Calculated properties

We ran r²SCAN on CrLi4Mn3O16P4(10-1) surface (Pm) and found that its surface energy γ is 0.66 J/m^2.
We ran r²SCAN on the (001) surface of Rh6BeAl5 (P4/mmm) and found that its surface energy γ is 2.62 J/m^2.
We ran r²SCAN on Fe12Ga5GeV6(130) surface (Cmmm) and found that its surface energy γ is 2.15 J/m^2.
When AlCo3O8Ti(01-15) surface (R-3m) (spin-restricted) is calculated with r²SCAN (remark: may be polar), the surface energy γ is 1.41 J/m^2.